Calculated properties

At the HSE06-D3(BJ)//r²SCAN+rVV10 level, H2 adsorbed on amorphous Si3N4 with 4.3 NH2 and 4.3 NH per nm², carrying the product of Ru(tmm)(CO)3 → Ru(tmm)(CO)2* + CO (1.16 nm² periodic slab model) (remark: not checked against measurements; one patch of a glass that a learned potential made; the slab has a lower form) shows a molecular adsorption energy (negative if bound) of -0.11 eV.
According to ωB97M-V with measured sublimation enthalpies, the reaction of Rh(CH2CHCH2)(CO)2(g) with 4 O2(g) to give Rh(s), 5 CO2(g) and 5/2 H2(g) (remark: this method missed its lab check) has a reaction enthalpy at 298 K of -18.29 eV.
At the r²SCAN level, GaAs [F-43m] (under (110)[1-10] shear, all other stress components relaxed) shows a strain energy (at 21% shear strain) of 98.6 meV/atom, a strain energy (at 24.5% shear strain) of 131.4 meV/atom, a strain energy (at 28% shear strain) of 167.4 meV/atom, a strain energy (at 31.5% shear strain) of 205.6 meV/atom, a strain energy (at 35% shear strain) of 245.2 meV/atom and a strain energy (at 38.5% shear strain) of 285.7 meV/atom.
At the HSE level, O-deficient site (V_O) with added N close to the a-Al2O3/a-InGa3Zn2O8 interface (4.9 Å deep in a-InGa3Zn2O8, measured from interface 1) (remark: one site in one model; a lower structure may be missing; includes a wider rearrangement of the stack; not checked against measurements) shows a passivation reaction energy (negative if exothermic) exchanging atoms with N2 molecules (Fermi level at mid-gap of amorphous InGa3Zn2O8) of 2.38 eV and a passivation reaction energy (negative if exothermic) from NH3, releasing 3/2 H2 (Fermi level at mid-gap of amorphous InGa3Zn2O8) of 3.49 eV.
According to r²SCAN+rVV10, coherently strained Al on Hf(0001) (3 monolayers) (remark: the slab's magnetism may be an artefact) has a work function of 4.35 eV, a shortest distance from the first layer to substrate Hf of 2.96 Å and a magnitude of the top layer's Hirshfeld spin moment per atom of 0.00 μB.
According to r²SCAN-D4//ωB97X-D3(BJ), the gas-phase dissociative ionization e⁻ + SiH2(tBu) → SiH2⁺ + tBu + 2 e⁻ (remark: not checked against measurements) has a thermochemical threshold energy at 0 K of 11.29 eV.
At the HSE06 on r²SCAN geometries level, an In atom (neighbours O at 2.10, 2.11, 2.11, 2.12 and 2.20 Å; nearest metal Zn at 3.00 Å; 5.31 Å from the defect) at an O vacancy holding one H (charge 0; as H on metal; the missing O was bonded to 3 Zn; nearest metals Zn at 1.6 Å, Zn at 1.7 Å, Zn at 2.8 Å, Zn at 3.1 Å and In at 3.2 Å) in non-crystalline In-Zn oxide of metal composition In:Zn = 1:2 (remark: a learned potential made the glass; this form is never the stable one in HSE06) shows a net s spin on the atom (in its PAW sphere) of 0.002 electrons, a net p spin on the atom (in its PAW sphere) of 0.000 electrons and a net d spin on the atom (in its PAW sphere) of 0.000 electrons.
According to transition-state theory on r²SCAN+rVV10, MoO2Cl2 adsorbed on a full inhibitor layer of acetylacetone (enol) (bound by Hacac → C5H7O2* + ½ H2; 3.3 per nm²) on bare Mo(110) (1.54 nm² cell, gas at 10 Pa) (remark: not checked against measurements; the adsorbed precursor is ionized, so this holds only at about one per cell; with estimated vibrations) has a log10 of the equilibrium fractional coverage by the intact molecule, ignoring reactions (400 °C) of -7.4.
At the rev-vdW-DF2 level, Mo(NH2)I4 adsorbed on Mo/N-terminated β-Mo2N(001) (remark: some starts fell apart, so it may be short-lived) shows a net Bader charge on the adsorbate of -1.03 e, a work function change on adsorption (one adsorbate per 1.08 nm²) of 0.72 eV and a highest harmonic wavenumber of the adsorbate of 3388 cm-1.
According to r²SCAN + one-dimensional multiphonon theory with HSE06 coupling, As_Hf in monoclinic HfO2 [P2_1/c] (spin-polarized, total moment 1 μB at charge state -4 and 0 μB at charge state -5) (remark: it has rearranged away from the named sites; one charge is never the lowest (negative U); the repulsion is overstated; such values missed their lab check badly, and real capture can be far faster) has a direct multiphonon capture cross-section at 300 K (electron capture at charge -4) of 2.1e-22 cm².
At the r²SCAN level, wurtzite GaN with Mg on 4.17% of the cation sites and Nb on 2.08% of the cation sites (stress-free, one quasi-random Ga45Mg2NbN48 cell, single domain) (remark: not checked against measurements) shows a piezoelectric constant e33 of 0.79 C/m², a piezoelectric constant e31 of -0.40 C/m², a piezoelectric constant e15 of -0.27 C/m² and a piezoelectric constant e31,f of a clamped film of -0.61 C/m².
According to ωB97M-V//ωB97X-D3(BJ), the reaction BiOCl⁺(g) → BiO(g) + Cl⁺(g) (remark: not checked against measurements) has a dissociation energy at 0 K of 6.35 eV.